Computed values

Q: What does LDA give for GeO (germanium monoxide) (space group Cmce)?
A: The CBM effective mass is 0.31 m_0.

Task: estimate the PBEsol result for Ga3Al2P4As (space group R3m).
Answer: CBM effective mass 0.35 m_0